Task: estimate the LDA result for a perovskite SrTiO₃/BaZrO₃ (110) superlattice (stress-free P2 phase, 2 cation planes alternating with 2, pseudocubic frame with a ≤ b) (remark: not checked against measurements; the cell is polar, so this may be a frozen ferroelectric's response; omits the quantum motion that keeps real SrTiO3 non-polar).
Answer: formal-charge ionic polarization 16.8 μC/cm²

Q: What does transition-state theory on HSE06-D3(BJ)//r2SCAN+rVV10 with a ωB97M-V cluster correction give for the etch step (*O)Si(CH3)3 + H2O(g) → *OH + Si(CH3)3(OH)(g) (H2O breaking the last Si-O back bond) on α-cristobalite SiO₂(101) slab terminated by 4.9 single Si–OH groups per nm² of surface (in-plane cell area of 1.63 nm²) (remark: r2SCAN+rVV10 missed its lab check on barriers)?
A: The log10 of the forward rate per vacant site (s⁻¹) from the gas at a reactant partial pressure of 1 Torr and 25 °C is -19.1, the log10 of the forward rate per vacant site (s⁻¹) from the gas at a reactant partial pressure of 1 Torr and 250 °C is -10.5, the log10 of the forward rate per vacant site (s⁻¹) from the gas at a reactant partial pressure of 1 Torr and 600 °C is -5.8, the log10 k (k in s⁻¹, reaction from the adsorbed state, 25 °C) is -16.9, the log10 k (k in s⁻¹, reaction from the adsorbed state, 250 °C) is -4.4 and the log10 k (k in s⁻¹, reaction from the adsorbed state, 600 °C) is 2.2.

Task: estimate the DD-PBE0 on HSE06 geometries result for Hᵢ in cubic C [#227] (charge 0, spin 1/2, about D3d symmetry, nucleus: C with 1 H at 1.13 Å and 3 C at 1.48 to 1.49 Å, with the most spin, mean of 2 alike).
Answer: A_iso(¹³C) 119 MHz, dipolar part of the ¹³C hyperfine interaction, (A∥ − A_iso)/2 51.1 MHz and Voronoi spin population of the atom 0.332 electrons

Q: What does HSE06 on r2SCAN+rVV10 geometries give for wurtzite AlN co-doped with Ca (8.33% of cation sites) and Si (8.33% of cation sites) ((0001) film, -1% biaxial strain, one Al₄₀Ca₄Si₄N₄₈ SQS, lowest-barrier unconstrained switching path found, 48 f.u.) (remark: not checked against measurements)?
A: The polarization reversal barrier is 79.6 meV per formula unit.

Task: estimate the PBEsol result for a supported Ir_3 cluster on 1L SnS₂ (1T polytype) (energetically lowest form found, including reactive binding to the surface) (remark: the same calculation in r2SCAN+rVV10 missed its lab check; it reacts with the surface, and a lower structure may well be missing).
Answer: cluster binding energy per atom vs. separated adatoms on the surface (positive = bound) 0.85 eV, formation energy per metal atom (reference: bulk metal) 0.76 eV and average binding energy per atom of the supported cluster, free-atom reference (positive = bound) 7.62 eV

Task: estimate the r2SCAN+rVV10//rev-vdW-DF2 result for Ir(111) with adsorbed NH₂NH (remark: the same calculation in rev-vdW-DF2 missed its lab check).
Answer: formation energy ΔEf with respect to gaseous NH₃ and H₂ 0.27 eV

Task: estimate the CCSD(T)//ωB97X-D3(BJ) result for the gas-phase electron–InFCl₂ collision process yielding the InCl₂⁺ fragment ion, a neutral F atom and 2 free electrons (remark: not checked against measurements).
Answer: minimum energy thermochemically required for the reaction at 0 K 12.66 eV

Q: What does transition-state theory on HSE06-D3(BJ)//r2SCAN+rVV10 give for the reaction O-H* + Hf(NMe2)4 → O-Hf(NMe2)3* + HNMe2 (Hf(NMe2)4 = tetrakis(dimethylamido)hafnium) at a full inhibitor layer of (dimethylamino)trimethylsilane (bound by SiMe3(NMe2) + H* → SiC3H9* + C2H7N; 2.5 per nm²), less one molecule per cell, on a-HfO₂ slab with 6.7 surface OH per nm² (1.19 nm² slab cell, gas phase at 10 Pa) (remark: not checked against measurements; from a constrained structure, not a true saddle; one patch of a glass that a learned potential made; with estimated vibrations)?
A: The log10(r_net / s⁻¹) per site at 150 °C, competing reactions neglected is 4.1, the log10(r_net / s⁻¹) per site at 250 °C, competing reactions neglected is 4.1 and the log10(r_net / s⁻¹) per site at 350 °C, competing reactions neglected is 3.5.

Q: What does r2SCAN+rVV10 give for HfO₂ + 6.25 at.% Bi (cation basis), orthorhombic Pbca, antipolar, with 1.56% of O sites empty to balance the dopant charge (fully relaxed Hf₃₀Bi₂O₆₃ supercell, one special quasi-random structure) (remark: not checked against measurements)?
A: The min(apc, bpc, cpc) is 5.006 Å, the middle pseudocubic lattice parameter is 5.083 Å and the maximum pseudocubic lattice parameter is 5.248 Å.

Q: What does r2SCAN ΔSCF on r2SCAN+rVV10 geometries give for a C atom (in C2H5; bonded to 3 H and C, and to Mo of the surface) of the adsorbed product of the step ZnEt2 → ZnEt* + Et* on clean (110) surface of molybdenum (coverage = 0.89/nm2) (remark: its lab check passed, but had no case like this; the product may have lower forms)?
A: The EB(C 1s) (EF = 0, calibrated to one experimental line) is 284.97 eV.

Q: What does HSE06 give for La,Ge-codoped polar orthorhombic (Pca2_1) ZrO₂ with La on 12.5% and Ge on 6.25% of the cation sites and compensating vacancies on 3.12% of the O sites (fully relaxed (zero stress), one Zr₂₆La₄Ge₂O₆₂ SQS realization, single ferroelectric domain, Voigt axes 1 ∥ long lattice vector and 3 ∥ P counted from fluorite) (remark: not checked against measurements; the polar phase is strongly distorted; a more distorted form of the stress-free polar phase is lower)?
A: The d33 is -0.6 pm/V, the d31 is -5.0 pm/V, the d32 is -0.6 pm/V, the d15 is -0.9 pm/V, the d24 is 14.4 pm/V and the effective thin-film piezoelectric constant d33,f, clamped in plane, along c is -2.11 pm/V.

Q: What does optB88-vdW//rev-vdW-DF2 give for an adsorbed layer of CH₃C on Si-terminated CoSi₂(111) (A = 1.12 nm²) (remark: not checked against measurements; the surface itself rearranges; lies above a mixture of thinner and denser layers in rev-vdW-DF2)?
A: The average formation energy per adsorbate at a coverage of 2.7 nm⁻², relative to gas-phase CH₄ and H₂ is 2.35 eV and the average formation energy per adsorbate at a coverage of 4.5 nm⁻², relative to gas-phase CH₄ and H₂ is 2.32 eV.

Q: What does RPBE//rev-vdW-DF2 give for *CH₃N(CH₃)CH₂CN(CH₂)CH₃ → *CH₃N(CH₂)CCH₂ + *N(CH₃)₂ on the Si-terminated (111) facet of NiSi₂ (remark: not checked against measurements)?
A: The ΔE of reaction with adsorbates at infinite separation is -0.81 eV.

Q: What does r²SCAN give for wurtzite AlN with Mg on 8.33% of the cation sites and Ti on 8.33% of the cation sites ((0001) film at +2% biaxial strain, one quasi-random Al40Mg4Ti4N48 cell, single domain) (remark: not checked against measurements)?
A: The 33 component of the piezoelectric stress tensor e is 2.29 C/m2, the 31 component of the piezoelectric stress tensor e is -0.46 C/m2, the 15 component of the piezoelectric stress tensor e is -0.12 C/m2 and the clamped-film piezoelectric coefficient e31,f is -1.46 C/m2.

Q: What does r2SCAN+rVV10 give for one Cl atom on freestanding N-doped porous graphene (one C₆ ring removed, N substituting for the 6 rim atoms) (translocation transition state)?
A: The perpendicular distance to the sheet mid-plane is 0.02 Å, the partial charge on Cl (Bader) is -0.09 e, the magnetic moment in the PAW sphere of Cl is 0.69 μB, the minimum Cl(guest)–N(sheet) distance is 2.84 Å, the maximum displacement d_max of any atom in the sheet is 0.03 Å and the energy penalty for distortion of the host sheet is 0.02 eV.

Task: estimate the r²SCAN result for an O atom (bonded to 2 Ga and 1 Zn; 3.34 Å from the defect) at interstitial H (charge -1; as a hydroxyl; nearest metals Zn at 2.4 Å, Zn at 2.5 Å, Ga at 2.8 Å, Ga at 2.9 Å and Zn at 2.9 Å) in amorphous InGaZnO_x (In/Ga/Zn molar ratio 1/3/6) (remark: such values missed their lab check; a learned potential made the glass; it may ionize in a larger cell; metals trap two of the electrons, and in HSE06 such forms are almost never as stable as charge +1).
Answer: C_Q(¹⁷O) 4.77 MHz and asymmetry parameter of the nuclear quadrupole interaction 0.62

Q: What does PBEsol + Boltzmann transport with a constant mean free path give for triclinic Pt₂PbO₄ [#2] (structure optimized with r2SCAN, axes chosen so that c > b > a) (remark: not checked against measurements)?
A: The transverse ordinary magnetoresistance Δρ/ρ0 (three-axis mean, B × mean free path = 100 T·nm) is 1.9 %, the transverse ordinary magnetoresistance Δρ/ρ0 (three-axis mean, B × mean free path = 1000 T·nm) is 46 %, the orbital LMR at B × MFP = 100 T nm (mean of three axes) is 0.89 % and the orbital LMR at B × MFP = 1000 T nm (mean of three axes) is 21 %.

Q: What does r2SCAN-D4/SMD//B3LYP-D4 give for the aqueous cleavage of the Si-O bond of SiF2-O in the ring SiF2O(SiH2O)4 (a cluster model of SiO2) by water (helped by H3PO4) (plus 3 explicit H2O, etchant conc. 1 M, proceeding associatively) (remark: this method missed its lab check)?
A: The Gibbs energy change ΔG for forming the prereaction complex from the separated reactants at 25 °C is 21.3 kJ/mol, the activation free energy ΔG‡ from the isolated reactants to TS1 at 25 °C (H transfer with formation of the Si-O bond) is 43.8 kJ/mol, the Gibbs free energy of the first intermediate (adduct) relative to the separated reactants at 25 °C is 37.6 kJ/mol, the G(INT2, adduct) − G(separated reactants) at 25 °C is 39.9 kJ/mol, the relative Gibbs energy of TS3 (Si-O scission, 25 °C, separated reactants = 0) is 51.5 kJ/mol and the Gibbs free energy of the product complex relative to the separated reactants at 25 °C is 14.3 kJ/mol.

Q: What does r2SCAN+rVV10 give for the reaction N-H* + MoCl5 → N-MoCl4* + HCl at a full inhibitor layer of (dimethylamino)trimethylsilane (bound by SiMe3(NMe2) + H* → SiC3H9* + C2H7N; 2.5 per nm²), less one molecule per cell, on amorphous Si₂N₂O with surface coverages of 1.7 nm⁻² for NH₂, 3.4 nm⁻² for OH and 3.4 nm⁻² for NH (supercell area of 1.18 nm²) (remark: one patch of a glass that a learned potential made; the slab has a lower form)?
A: The reacting Mo-N distance at the transition state is 2.08 Å, the reacting N-H distance at the transition state is 1.28 Å, the reacting Mo-Cl distance at the transition state is 3.88 Å and the reacting H-Cl distance at the transition state is 1.57 Å.

Q: What does scalar-relativistic LDA give for an isolated neutral Te–Au atom pair (head-on approach along the lowest potential curve found, at the stated c.m. energy) (remark: not checked against measurements)?
A: The r_min(E = 1 eV) is 1.923 Å, the r_min(E = 3 eV) is 1.858 Å, the r_min(E = 10 eV) is 1.714 Å, the r_min(E = 30 eV) is 1.520 Å, the r_min(E = 100 eV) is 1.267 Å and the r_min(E = 300 eV) is 1.024 Å.

Task: estimate the transition-state theory on optB88-vdW//r2SCAN+rVV10 result for the reaction [C2H3O2]* + HfCpCl3 → Cl* + [C2H3O2]Hf(C5H5)Cl2 (HfCpCl3 = trichloro(cyclopentadienyl)hafnium) at a full inhibitor layer of acetic acid (bound by AcOH + NH2* → C2H3O2* + NH3; 4.3 per nm²) on amorphous Si3N4 with 4.3 NH2 and 4.3 NH per nm² (1.16 nm² cell, gas at 10 Pa) (remark: not checked against measurements; from a constrained structure, not a true saddle; its edge-sharing tetrahedra may be unusually reactive; one patch of a glass that a learned potential made; the slab has a lower form; the true top may be higher; with estimated vibrations).
Answer: Arrhenius activation energy of the reaction from the adsorbed state at 250 °C 1.30 eV, log10 of the rate constant from the adsorbed state in s⁻¹ at 250 °C 0.6 and log10 of the probability of reaction per gas-surface collision at 250 °C -10.3

Task: estimate the rev-vdW-DF2//r2SCAN+rVV10 result for the reaction [CH3O]* + Ru(dmbd)(CO)3 → [CH3O]Ru(dmbd)(CO)2* + CO (Ru(dmbd)(CO)3 = tricarbonyl(2,3-dimethylbutadiene)ruthenium) at a full inhibitor layer of trimethoxy(propyl)silane (bound by Si(nPr)(OMe)3 → SiC5H13O2* + CH3O*; 1.7 per nm²), less one molecule per cell, on bare TiN(100) surface (supercell area of 1.78 nm²) (remark: not checked against measurements; from a constrained structure, not a true saddle; its electronic state is in doubt; the constraint may raise the top).
Answer: ΔE‡ relative to the separated reactants 1.25 eV and activation barrier from the adsorbed state 2.42 eV

Q: What does r²SCAN give for S on the Si sublattice at the (113) twin in C54 TiSi₂ (1.4 nm⁻² solute, setting a < b < c) (remark: not checked against measurements)?
A: The segregation energy from the same sort of site in bulk TiSi₂ (negative if bound) at the most stable site is -0.32 eV.

Q: What does r2SCAN+rVV10 give for the reaction O-H* + Sn(iPr)(NMe2)3 → O-Sn(iPr)(NMe2)2* + HNMe2 (first ligand exchange) on bixbyite In₂O₃(111) with a bridging hydroxyl coverage of 3.4 OH/nm² (surface supercell of 1.78 nm²)?
A: The net Bader charge of the reacting H atom at the saddle point is 0.56 e, the net Bader charge of the reacting Sn atom at the saddle point is 2.04 e and the net Bader charge of the reacting N atom at the saddle point is -1.19 e.

Task: estimate the PBEsol + transition-state theory with r2SCAN vibrations result for orthorhombic NiSi [#62] (exactly stoichiometric) (remark: the same calculation in r2SCAN missed its lab check on diffusion in compounds; a lower path may exist).
Answer: activation energy for net-transport (not tracer) diffusion of Si along the a axis at 300 °C 3.18 eV, log10 of the mass-transport (non-tracer) diffusion coefficient of Si along the a axis in cm²/s at 100 °C -44.0, log10 of the mass-transport (non-tracer) diffusion coefficient of Si along the a axis in cm²/s at 300 °C -29.0 and log10 of the mass-transport (non-tracer) diffusion coefficient of Si along the a axis in cm²/s at 400 °C -24.9

Q: What does r2SCAN-D4//ωB97X-D3(BJ) give for the gas-phase dissociative ionization e⁻ + Hf(NMe2)2(OH) → Hf(NMe2)2 + OH⁺ + 2 e⁻ (remark: not checked against measurements)?
A: The minimum energy thermochemically required for the reaction at 0 K is 18.71 eV.

Task: estimate the scalar-relativistic r2SCAN result for an isolated pair of neutral Be and Al atoms (lowest electronic state found, spin-unrestricted).
Answer: ⟨S²⟩ value at R = 2 Å 1.11 and ⟨S²⟩ value at R = 2.2 Å 1.06

Task: estimate the transition-state theory on r2SCAN+rVV10 result for the reaction S-H* + MoO2Cl2 → S-MoO2Cl* + HCl (first ligand exchange) on 2×1-reconstructed Ge(100) with SH and H sharing each dimer and no alternation of the SH side along the row (surface supercell of 1.28 nm²) (remark: this method missed its lab check on barriers).
Answer: log10 of the surface reaction rate constant in s⁻¹, starting from the adsorbed state, at 300 °C 7.2 and log10 of the surface reaction rate constant in s⁻¹, starting from the adsorbed state, at 400 °C 7.9

Q: What does scalar-relativistic r2SCAN give for an isolated neutral Br–Ir atom pair (lowest electronic state found, interaction energy divided by the bare nuclear Coulomb repulsion) (remark: not checked against measurements)?
A: The screening function φ(0.35 Å) is 0.0829, the screening function φ(0.4 Å) is 0.0651, the screening function φ(0.45 Å) is 0.0517, the screening function φ(0.5 Å) is 0.0409, the screening function φ(0.6 Å) is 0.0257 and the screening function φ(0.7 Å) is 0.0170.

Task: estimate the ωB97M-V//ωB97X-D3(BJ) result for the gas-phase dissociation AcOMe⁻ (in loosely held pieces) → CH3OCO⁻ + CH3 (parent molecule: methyl acetate) (remark: not checked against measurements; the ion is at best metastable).
Answer: 0 K dissociation energy 2.33 eV

Q: What does r2SCAN+rVV10 give for Ti/h-BN free-standing monolayer with a pentagon-heptagon grain boundary, tilt angle 21.8°, homoelemental N-N bonds (one Ti atom) (adsorbed from below) (remark: this method missed its lab check)?
A: The height relative to the layer mid-plane (negative below) is -2.11 Å.

Task: estimate the r²SCAN result for a freestanding 0.44-nm-thick (100)-oriented thin film of cubic RuSi [#221] (thickness 3 atomic layers, two Si-terminated surfaces, T = 300 K, I ∥ [010], resolved by atomic-sphere weights).
Answer: G_layer/G_total (ballistic, layer 1 from the top, Si) 26.0 % and G_layer/G_total (ballistic, layer 2 from the top, Ru) 48.0 %